With MACE-MPA-0 (machine-learned potential), we obtain for substitutional Sb on the As site (SbAs) in As2 Bi1 Sr5 (Fmmm, #69) (1 in 8) a substitution energy of 0.5 eV.